Computed values

compound	symmetry	case	functional	remark	result
MgPd3Au12	P4/mmm	Zn substituting for Pd (site 2 of 2), 1 in 6	r2SCAN meta-GGA	-	lattice constant a 4.084 Å; lattice constant c 16.21 Å; mean distance from the doped site to its 12 nearest neighbours 2.868 Å; change in volume per atom -0.133 %
Ca₄Ga₂Al	R3̄m	-	r2SCAN meta-GGA	-	lattice constant a 5.161 Å; lattice constant c 25.34 Å; density 2.784 g/cm³; mean distance to the nearest neighbour 3.149 Å; shortest distance between two atoms 3.113 Å
Ta₅S₈	-	W_Ta defect (site 1 of 3) in a sheet, sublattice concentration 1/10	r2SCAN meta-GGA	-	lattice constant a 3.261 Å; lattice constant b 5.786 Å; height between the outermost atoms 9.478 Å; mean distance from the doped site to its 6 nearest neighbours 2.457 Å; change in area per atom -0.044 %
TiNi₃Zn₂	P3̄m1	-	r2SCAN meta-GGA	-	lattice constant a 4.091 Å; lattice constant c 9.982 Å; density 8.144 g/cm³; mean distance to the nearest neighbour 2.475 Å; shortest distance between two atoms 2.455 Å
Ta₄Nb₄AsP₇	Cm	Hf_Ta defect (site 2 of 4), sublattice concentration 1/8	r2SCAN meta-GGA	-	lattice constant a 15.29 Å; lattice constant b 3.355 Å; lattice constant c 12.00 Å; mean distance from the doped site to its 6 nearest neighbours 2.592 Å; change in volume per atom 0.862 %
InGa5Al2N8	C222	-	HSE06 hybrid DFT	-	lattice constant a 9.054 Å; lattice constant b 9.051 Å; lattice constant c 4.521 Å
AuCu3-type UAl₃	-	In_Al defect, sublattice concentration 1/24	DFT (PBEsol)	not the ground state	lattice constant a 4.234 Å; mean distance from the doped site to its 12 nearest neighbours 3.038 Å; change in volume per atom 1.175 %
Nb₃Si₂	P4/mbm	-	DFT (PBEsol)	-	lattice constant a 6.702 Å; lattice constant c 3.476 Å